| formula | functional | contact potential difference (CPD) [eV] |
|---|---|---|
| Pa-3 PdSb2(100) on P-62m TaN(11-20) | r²SCAN+rVV10 | -0.58 |